Crystal & Symmetry & Case & Method & Result \\
\hline
Bi3SbSe2Te4 & Pm & -2% biaxial strain in the (010) plane & GW (G0W0 from r²SCAN) & calculated band gap 0.36 eV \\
CuHg2GaTe4 & I-42m & - & r²SCAN & enthalpy of formation -0.26 eV atom⁻¹ \\